DSH predicts that Pb2AgLiI6 (R3, no. 146) has a calculated bandgap energy of 3.55 eV.